Calculated properties

At the r2SCAN+rVV10 level, KScSe2 in No. 166 shows a large-polaron mass m_pol (electrons) of 1.002 m₀, a Fröhlich coupling constant for electrons of 1.71, a large-polaron binding energy E_p (electrons) of 57.3 meV, a Fröhlich α_h of 1.48, a large hole polaron binding energy of 49.0 meV and an average energy of the polar LO modes of 33 meV.
According to r2SCAN, Co2P in No. 225 has a calculated density of 7.43 g/cm^3, an energy relative to competing phases of -96 meV per atom, a cohesive energy of the solid of 4.73 eV/atom and a N(E_F) of 0.44 per eV per atom. Measurements on Co2P (Pnma) find a density of 7.55 g/cm³ (X-ray).